DFT results

HSE06 run on Tl4Pt2S2TeSe in Cm, on the lattice of Cs4Pt2S2TeSe (remark: doubtful) finished: calculated electronic band gap = 0.66 eV
PBEsol run on NbTi2Ru3 in P4/mmm finished: lowest optical phonon frequency at Γ (imaginary shown as negative) = 105.3 1/cm
HSE06 run on K2CdBr4 in C2/m finished: calculated electronic band gap = 3.97 eV
r²SCAN run on TiMo5 in P-1 finished: unit-cell parameter a = 4.450 Å, cell length b = 5.224 Å, lattice constant c = 5.225 Å, calculated density = 9.360 g cm⁻³, average distance from each atom to its closest neighbor = 2.700 Å, mean bond length at the Ti site for 8-fold coordination = 2.744 Å
HSE06 run on Lu2OSeF2 in R-3m, on the lattice of La2OSeF2 finished: calculated electronic band gap = 2.60 eV
PBEsol run on SnSiGe4N8 in Pm finished: conduction-band effective mass = 0.27 mₑ
PET-OMat-S+D3(BJ) (machine-learned potential) run on NaRbKSb in F-43m (remark: without LO-TO splitting) finished: ω_max(Γ) = 122 1/cm
HSE06 run on VMo in P4/nmm, superlattice period 2 + 2 finished: formation energy = -0.12 eV/atom
r²SCAN run on BaSr5SPo3Te2 in Cm finished: average volume per atom = 38.1 A^3/atom
r²SCAN run on CoPt3O6 in Cmmm, 2 GPa (remark: not the ground state) finished: maximum local spin moment = 2.663 Bohr magnetons
EAM (force field) run on D022 MoNi3 finished: C11 = 136.3 GPa, C12 = 198.1 GPa, C13 = 127.5 GPa, C33 = 159.7 GPa, C44 = 90.60 GPa
r²SCAN run on Ca3GaN3 in P4/mmm (remark: without LO-TO splitting) finished: ω_max(Γ) = 825 1/cm